Simulation summary

When SrNiIn5 [P4/mmm] is calculated with r²SCAN, the K_0 is 53 GPa. When Ti2SiC [P6_3/mmc] is calculated with r²SCAN, the E_form is -0.86 eV per atom. When PbRhIO6 [P312] is calculated with r²SCAN, the effective mass of electrons in the (001) plane is 0.67 m₀ and the c-axis electron effective mass is 0.74 m₀. We ran r²SCAN on La2MnRh3P4 [P-4m2] and found that its atomic volume is 17.3 Å³ per atom. We ran r²SCAN on LaAuSi3 [P2/m] and found that its D(E_F) is 0.22 per eV per atom. We ran r²SCAN on Ce6ZnSi2S14 [P3] and found that its E_form is -1.90 eV per atom. We ran r²SCAN on Zn3GaCr8S16 [R3m] and found that its K_0 is 89 GPa. When Ti9In3O2 [C2] is calculated with r²SCAN (remark: elastically unstable), the calculated density is 6.10 g/cc. When Rb4CdNp3O12 [Im-3m] is calculated with r²SCAN, the atomic volume is 15.8 Å³ per atom. We ran r2SCAN+rVV10 on Y10Sb3Se7 [C2/m] and found that its E_form is -1.85 eV per atom. When NiFe(PO4)2 [R3] is calculated with r2SCAN+U, the E_form is -1.94 eV per atom. We ran r2SCAN+rVV10 on K5BaZrAs4 [Cc] and found that its D(E_F) is 0.68 per eV per atom. We ran r²SCAN on LiAuSn [P63/mmc] and found that its V_zz(Li) is 0.01 ×10²¹ V/m², its V_zz(Sn) is 21.5 ×10²¹ V/m² and its EFG asymmetry parameter η at the Sn site is 0.00. We ran r2SCAN + spin-orbit coupling on C14H12O4 [P-1] and found that its spin splitting ΔE_VB is 0.00 meV, its valence-band spin-splitting coefficient α is 0.00 eV Å, its conduction band spin-splitting energy is 0.00 meV and its linear spin-splitting coefficient of the conduction band is 0.00 eV Å. When Ag4InP10 [R3m] is calculated with r²SCAN, the C_abs/V of a small sphere in water (400–700 nm) is 5.7 μm²/μm³ and the C_abs/V of a small sphere in water (700–1350 nm) is 2.7 μm²/μm³. We ran r²SCAN on Zr3Fe7Co2 [R-3m] and found that its ω_p is 2.72 eV, its rms band velocity at the Fermi level is 2.25 ×10⁵ m/s, its product of resistivity and mean free path is 18.9 ×10⁻¹⁶ Ω m², its min. plasma freq. is 2.60 eV, its highest plasma frequency ω_p in any direction is 2.96 eV and its ρ_0λ along the best axis is 18.3 ×10⁻¹⁶ Ω m².